Ba3O9SrTa2 (space group #164) | r2SCAN+D3(BJ)-ATM | ΔE_f -3.31 eV per atom
CNTiW (space group #109) | DFT-PBEsol | ΔE_f -0.78 eV per atom